CsCl-type cesium hydride, carriers: holes; PBEsol, with the gap widened to HSE06's; electronic permittivity with the gap widened to HSE06's: 3.3; static permittivity with the gap widened to HSE06's: 16.4